Simulation summary

Calculations on LaMg₂VN₄ (space group Pmn2₁, No. 31) with r²SCAN yield a highest phonon frequency of 849 cm-1, a highest longitudinal phonon frequency at gamma of 849 cm-1, a mean phonon frequency of 388 cm-1, a Debye temperature of the mean phonon frequency of 744 K, a widest phonon gap of 62 cm-1 and a zero point energy of 72.1 meV/atom.
Calculations on Zr₅Sn₃Si (space group P6₃/mcm, No. 193) with r²SCAN yield a highest phonon frequency of 368 cm-1, a mean phonon frequency of 167 cm-1, a Debye temperature of the mean phonon frequency of 320 K, a widest phonon gap of 64 cm-1, a zero point energy of 31.0 meV/atom and an isochoric specific heat at 298 K of 0.251 J/(g K).